{"compound": "reaction Rh(EtCp)(chd)* → Rh(cyclo[C(CHCH3)CHCHCHCH])(chd)* + H* on Rh(211) precovered with 1.1 (EtCp) per nm²", "system": "1.78 nm² cell, chd: 1,3-cyclohexadiene", "method": "RPBE//rev-vdW-DF2", "remark": "an adsorbate's ring lies on the surface, and has nearly left its metal; DFT didn't follow the whole path; the reactant is unbound in this method, so this means little", "activation barrier from the adsorbed reactant [eV]": 0.73}
{"compound": "the reaction Hf(N(CH3)2)4(NH2)* → Hf(HN(CH3)2)(N(CH3)2)3(NH)* on Hf/N-terminated HfN(100)", "method": "rev-vdW-DF2", "remark": "this method missed its lab check", "activation barrier from the adsorbed reactant [eV]": 1.13}
{"compound": "dissociation step *RuCl2(CO)3 → *RuCl2(CO)2 + *CO on O/Ru(0001) with 7.9 O atoms per nm² already on the surface", "system": "supercell area of 1.02 nm²", "method": "optB88-vdW//rev-vdW-DF2", "remark": "the same calculation in rev-vdW-DF2 missed its lab check on clean surfaces' barriers", "activation barrier from the adsorbed reactant [eV]": 0.52, "energy of the transition state relative to the gas-phase reactant [eV]": -2.24, "energy of the transition state less that on the clean surface, both relative to the gas [eV]": 2.31}
{"compound": "the reaction [CH3][N]1[Si]2[N]([CH3])[C]12[CH3]* → cyclo[C(CH3)N(CH3)SiN(CH3)]* on Ni/Si-terminated NiSi(010) (axes b < a < c)", "method": "RPBE//rev-vdW-DF2", "remark": "further bonds break past the saddle; the top lies below the separated reactants or products", "activation barrier from the adsorbed reactant [eV]": 0.35}
{"compound": "the reaction CH3CHCH* → CH3CCH* + H* on Al/Cu-terminated η2-CuAl(001) (axes b < c < a)", "method": "RPBE//rev-vdW-DF2", "activation barrier from the adsorbed reactant [eV]": 1.12}
{"compound": "the reaction (CH3)2NNH2* → N(CH3)2* + NH2* on Mo(110) precovered with 4.5 N(CH3)2 per nm²", "system": "1.12 nm² cell", "method": "rev-vdW-DF2", "remark": "this method missed its lab check on clean surfaces' barriers; the layer rearranges into a higher form than its reference, and a lower one may exist; only an estimate, as no saddle converged", "activation barrier from the adsorbed reactant [eV]": 0.58, "energy of the transition state less that on the clean surface, both relative to the gas [eV]": 1.57}
{"compound": "bond-breaking step CH3CH(CH3)OH* → CH3C(CH3)OH* + hydrogen adatom on iridium (111) with a preadsorbed CH2CHCH2 density of 2.9 nm⁻²", "system": "supercell area of 1.03 nm²", "method": "r²SCAN+rVV10//rev-vdW-DF2", "remark": "the same calculation in rev-vdW-DF2 missed its lab check on clean surfaces' barriers; the layer rearranges into a higher form than its reference, and a lower one may exist", "activation barrier from the adsorbed reactant [eV]": 1.04, "energy of the transition state relative to the gas-phase reactant [eV]": 0.32, "energy of the transition state less that on the clean surface, both relative to the gas [eV]": 0.55}
{"compound": "Mo(NH3)(PF3)5* dissociation to Mo(NH2)(PF3)5* and H* on the Mo/N termination of β-Mo2N(001)", "method": "r²SCAN+rVV10//rev-vdW-DF2", "remark": "the same calculation in rev-vdW-DF2 missed its lab check", "activation barrier from the adsorbed reactant [eV]": 0.59}
{"compound": "reaction Ni(iPr-dad)2* → Ni(iPr-dad)* + iPr-dad* on Al-terminated NiAl(100)", "system": "iPr-dad: 1,4-diisopropyl-1,4-diazabutadiene", "method": "optB88-vdW//rev-vdW-DF2", "remark": "the same calculation in rev-vdW-DF2 missed its lab check; the path may rise further; only an estimate, as no saddle converged", "activation barrier from the adsorbed reactant [eV]": 0.11, "energy of the transition state relative to the gas-phase reactant [eV]": -2.80}
{"compound": "*CH3N(CH)CH2 → *CH3N(CH)CH + *H on the Al/Ru-terminated RuAl(110) facet", "method": "r²SCAN+rVV10//rev-vdW-DF2", "remark": "the same calculation in rev-vdW-DF2 missed its lab check; the slab's lower magnetic state isn't used", "activation barrier from the adsorbed reactant [eV]": 0.13}
{"compound": "the reaction SiH3N(CH3)2* → N(CH3)2* + SiH3* on Co/Si-terminated CoSi(100) precovered with 0.6 iPr-dad per nm²", "system": "1.56 nm² cell, iPr-dad: 1,4-diisopropyl-1,4-diazabutadiene", "method": "RPBE//rev-vdW-DF2", "remark": "it may split as it lands; only an estimate, as no saddle converged", "activation barrier from the adsorbed reactant [eV]": 0.66}
{"compound": "hydrogen elimination from tmeda* yielding CH3N(CH3)CH2CHN(CH3)CH3* + H* on the (110) facet of Co/Si-terminated CoSi2", "system": "tmeda: tetramethylethylenediamine", "method": "RPBE//rev-vdW-DF2", "remark": "the reactant is unbound in this method, so this means little", "activation barrier from the adsorbed reactant [eV]": 0.93}
{"compound": "the reaction Al(CH3O)(CH3)2* → Al(CH3)2* + CH3O* on Al-terminated D023-ZrAl3(110)", "method": "r²SCAN+rVV10//rev-vdW-DF2", "remark": "the same calculation in rev-vdW-DF2 missed its lab check", "activation barrier from the adsorbed reactant [eV]": 0.66, "energy of the transition state relative to the gas-phase reactant [eV]": -1.50}
{"compound": "Si2H6* → SiH3SiH2* + H* on Cl-precovered, Si-terminated tetragonal MoSi2(112) (4.8 Cl/nm²)", "system": "supercell area of 1.24 nm²", "method": "r²SCAN+rVV10//rev-vdW-DF2", "remark": "the same calculation in rev-vdW-DF2 missed its lab check on clean surfaces' barriers; the surface itself rearranges; the layer rearranges into a higher form than its reference, and a lower one may exist; only an estimate, as no saddle converged", "activation barrier from the adsorbed reactant [eV]": 0.25, "reverse activation barrier from the separately adsorbed products [eV]": 0.76, "energy of the transition state less that on the clean surface, both relative to the gas [eV]": -0.13}